DFT results

With r2SCAN+rVV10, we obtain for the band of the rock of CH3 bonded to N (the lower in wavenumber of 2 such; 4 modes per cell) at the reacting site after the step O-H* + Hf(NEtMe)4 → O-Hf(NEtMe)3* + HNEtMe on low-cristobalite SiO2(101) (single-silanol coverage: 4.9 nm⁻²) (cell covering 1.6 square nanometres) (remark: such values missed their lab check in r2SCAN+rVV10; the product may have lower forms) a harmonic vibrational frequency of the band's lowest mode of 1109 cm⁻¹ and an upper end of the band's harmonic frequency range of 1146 cm⁻¹.
Calculations on the band of the Al-F stretch of F bonded to Al (the lower in wavenumber of 2 such; 2 modes per cell) on amorphous Al2O3 with 7.2 × 10¹⁴ F atoms/cm² (cell covering 1.1 square nanometres) with r2SCAN+rVV10 (remark: such values missed their lab check in r2SCAN+rVV10; one small patch, and a learned potential made the glass) yield a harmonic vibrational frequency of the band's lowest mode of 842 cm⁻¹ and an upper end of the band's harmonic frequency range of 867 cm⁻¹.
With r2SCAN+rVV10, we obtain for the band of the twist of NH2 bonded to Hf and Si (mixed with the rock of NH2 bonded to Hf and Si; 2 modes per cell) at the reacting site after the step N-H* + Hf(OMe)4 → N-Hf(OMe)3* + MeOH on β-Si3N4(0001) covered with NH2 (6.0 nm⁻²) and NH (6.0 nm⁻²) (cell covering 1.5 square nanometres) (remark: such values missed their lab check in r2SCAN+rVV10; the product may have lower forms) a harmonic vibrational frequency of the band's lowest mode of 940 cm⁻¹ and an upper end of the band's harmonic frequency range of 956 cm⁻¹.
With r2SCAN+rVV10, we obtain for the band of the bend of SiH bonded to three Si (6 modes per cell) at the reacting site after the step SiHCl3(g) → SiHCl2* + Cl* (at two bonded surface atoms (bare Si and bare Si)) on otherwise hydrogen-terminated Si(110) surface (cell covering 1.3 square nanometres) (remark: the product may have lower forms) a harmonic vibrational frequency of the band's lowest mode of 607 cm⁻¹ and an upper end of the band's harmonic frequency range of 649 cm⁻¹.
With r2SCAN+rVV10, we obtain for the band of the antisymmetric deformation of CH3 bonded to C (mixed with the scissor of CH2 bonded to C and N; 5 modes per cell) at the reacting site after the step Ge-H* + Hf(NEtMe)4 → Ge-Hf(NEtMe)3* + HNEtMe on Ge(100)-(2×1), with one H on each dimer atom (1.3 nm² cell) (remark: the product may have lower forms) a harmonic vibrational frequency of the band's lowest mode of 1472 cm⁻¹ and an upper end of the band's harmonic frequency range of 1491 cm⁻¹.
With r2SCAN+rVV10, we obtain for the band of the symmetric N-H stretch of weakly hydrogen-bonded NH2 bonded to Ga (6 modes per cell) on GaN(10-10), with one NH2 on each top Ga and one H on each top N (1.0 nm² cell) a harmonic vibrational frequency of the band's lowest mode of 3390 cm⁻¹ and an upper end of the band's harmonic frequency range of 3407 cm⁻¹.